Calculated properties

SrCaCuO2F2 in Cmcm by SevenNet-0 (machine-learned potential) => lowest optical phonon at the zone centre (negative if imaginary) 82.25 cm⁻¹
Zn2TlAlCl4 in Cm, in the Hg2TlAlCl4 lattice by DFT-r2SCAN => mean distance to the nearest neighbour 2.529 Å, mean distance from the Zn site to its 3 nearest neighbours 3.170 Å
Nb4C5 in I4/m, in the Nb4N5 lattice by DFT-r2SCAN => theoretical band gap 0.00 eV
Ga7PAs4Sb2 in R3m by DFT-PBEsol => energy of formation -0.24 eV/atom
chalcopyrite CuGaS2, +0.75% strain applied along the [100] axis by DFT (LDA) => theoretical smallest direct gap 1.014 eV; vs measured: unstrained CuGaS2 (chalcopyrite, I-42d): band gap 2.4 eV (300 K)
Ag3AsS4 in Pmn21, under +6.75% shear between [100] and [010] by PBEsol+D3(BJ) => theoretical smallest direct gap 0.517 eV
CrNiF6 in R-3, ε_biax = -3% in the (0001) plane by PBEsol+SOC => largest spin moment on one atom 1.889 μB, largest orbital moment on one atom, in size 0.162 μB
Sc2STe2 in R-3m, -0.8% biaxial strain in the (0001) plane by DFT-HSE06 (remark: doubtful) => theoretical smallest direct gap 1.430 eV
Ge4SeTe3 in Pm by DFT (LDA) => lowest optical phonon at the zone centre (negative if imaginary) 52.36 cm⁻¹
CaMgMo2N6 in P1, ε_biax = +2% in the (010) plane by DFT-r2SCAN => theoretical band gap 0.56 eV
TiTa2Mo in F-43m by WC (remark: doubtful: it includes the strain energy of another functional's geometry) => energy of formation -0.01 eV/atom
Fe6CoNi5 in P2/m, P = 9 GPa by EAM (force field) => volume 10.7 Å³/atom